K$_3$CuC$_4$N$_4$ [R3c], neutral N vacancy (site 1 of 2), 24-atom simulation cell, with respect to the elemental phases by GGA-PBEsol → formation energy E$_f$ 5.8 eV
Mg$_{14}$GaSn intermetallic [P4/mmm], neutral Ga on the Mg site (site 4 of 5), 32-atom simulation cell, with respect to the elemental phases by r2SCAN-L → formation energy E$_f$ -0.1 eV
Cd$_5$S$_2$Se$_3$ [I$\bar{4}$m2], neutral Cd self-interstitial, 30-atom simulation cell, with respect to the elemental phases by HSE (remark: doubtful: it includes the strain energy of another functional's geometry) → formation energy E$_f$ 2.7 eV
sodium bismuth titanium oxide NaBiTi$_2$O$_6$ [P4mm], neutral Na vacancy, 40-atom simulation cell, with respect to the elemental phases by WC (remark: doubtful: it includes the strain energy of another functional's geometry) → formation energy E$_f$ 4.5 eV